| crystal | case | theory | Sc–Br separation for the bond that undergoes scission in the reaction [angstrom] | Mayer bond index of the Sc-Br bond that the reaction cleaves | Al–C separation for the bond that undergoes scission in the reaction [angstrom] | Mayer bond index of the Al-C bond that the reaction cleaves | scandium–carbon distance for the bond that the reaction forms [angstrom] | Mayer bond order of the Sc–C bond formed in the reaction |
|---|---|---|---|---|---|---|---|---|
| an intermediate of the gas-phase ligand exchange Sc(CH3)Br2 + Al(CH3)3 → Sc(CH3)2Br + Al(CH3)2Br | singlet, with both the old and the new bonds | ωB97X-D3(BJ) | 2.55 | 0.68 | 2.08 | 0.66 | 2.27 | 0.56 |